Computed values

| formula | space group | theory | result |
|---|---|---|---|
| tetragonal Al$_{3}$Ni$_{4}$Hf | P4/mmm | r2SCAN | mean Bader atomic volume of hafnium 12.5 Å3; mean Bader atomic volume of nickel 17.2 Å3; mean Bader atomic volume of aluminum 7.2 Å3 |
| tetragonal Sc$_{5}$GeS$_{4}$ | I4/m | r2SCAN | mean Bader atomic volume of scandium 10.9 Å3; mean Bader atomic volume of germanium 28.6 Å3; mean Bader atomic volume of sulfur 25.2 Å3 |
| hexagonal ZnAuZr | P$\bar{6}$m2 | r2SCAN | mean Bader atomic volume of zirconium 14.8 Å3; mean Bader atomic volume of gold 22.8 Å3; mean Bader atomic volume of zinc 15.4 Å3 |
| tetragonal Bi$_{2}$RuLa$_{4}$ | I4/mmm | r2SCAN+rVV10 | mean Bader atomic volume of lanthanum 26.3 Å3; mean Bader atomic volume of ruthenium 25.3 Å3; mean Bader atomic volume of bismuth 52.4 Å3 |
| PuOSe | P4/nmm | r2SCAN | mean Bader atomic volume of plutonium 16.9 Å3; mean Bader atomic volume of oxygen 10.8 Å3; mean Bader atomic volume of selenium 25.1 Å3 |
| SrCoRuAs2 | I-4m2 | r2SCAN | mean Bader atomic volume of strontium 18.9 Å3; mean Bader atomic volume of cobalt 13.1 Å3; mean Bader atomic volume of ruthenium 18.1 Å3; mean Bader atomic volume of arsenic 22.6 Å3 |
| orthorhombic AgCu$_{9}$ | Cmmm | r2SCAN | mean Bader atomic volume of copper 11.7 Å3; mean Bader atomic volume of silver 15.4 Å3 |
| cubic TlMgLi$_{2}$ | Fm$\bar{3}$m | r2SCAN | mean Bader atomic volume of lithium 3.8 Å3; mean Bader atomic volume of magnesium 14.5 Å3; mean Bader atomic volume of thallium 53.3 Å3 |
| orthorhombic Pd$_{2}$Ba$_{7}$Na$_{3}$ | Cmmm | r2SCAN | mean Bader atomic volume of sodium 53.7 Å3; mean Bader atomic volume of barium 51.5 Å3; mean Bader atomic volume of palladium 48.3 Å3 |
| tetragonal PdRh$_{4}$Ca$_{2}$As$_{3}$ | P$\bar{4}$m2 | r2SCAN | mean Bader atomic volume of calcium 13.2 Å3; mean Bader atomic volume of rhodium 19.4 Å3; mean Bader atomic volume of palladium 18.0 Å3; mean Bader atomic volume of arsenic 18.7 Å3 |
| Ni13Al2 | P-1 | r2SCAN | mean Bader atomic volume of nickel 11.7 Å3; mean Bader atomic volume of aluminum 5.0 Å3 |
| orthorhombic ytterbium(II) bromide (YbBr$_{2}$) | Pbcn | r2SCAN+rVV10 | mean Bader atomic volume of ytterbium 17.1 Å3; mean Bader atomic volume of bromine 38.8 Å3 |